HgCd₃SSe₃ (Amm2, orthorhombic) by PBEsol -> shear modulus (Hill average) 15.56 GPa, Young's modulus (Hill average) 42.63 GPa, highest zone-centre vibration of the computed cell 261.4 cm⁻¹, energy of mixing from Cd4SSe3 and Hg4SSe3 in the Amm2 structure 5.686 meV/atom, Poisson's ratio (Hill average) 0.370, longitudinal speed of sound in a polycrystal 3.509 km/s
InPtMg₂Sr (I4mm, tetragonal), neutral Mg-on-Pt antisite defect, 25-site supercell, all Δμ = 0 relative to the elemental phases by r2SCAN -> formation energy 2.43 eV
Zr₃Hf₂C₂N₃(001) surface (I4/mmm, tetragonal), 11.4 Å thick by PBEsol -> density of states within about 0.2 eV of the Fermi level 0.344 states/eV per atom
TaSr₂O₄ (I4/mmm, tetragonal) by N12 -> calculated band gap 0.00 eV